First-principles data

LAK on r2SCAN geometries predicts that a Zn atom (bonded to 4 O at 1.86 to 2.34 Å) in amorphous InGaZnO4 quenched at 270 K/ps (quenched sample no. 8, free of defects) (remark: such values missed their lab check; a learned potential made the glass) has a ⁶⁷Zn quadrupole coupling C_Q (eQV_zz/h) of 43.9 MHz.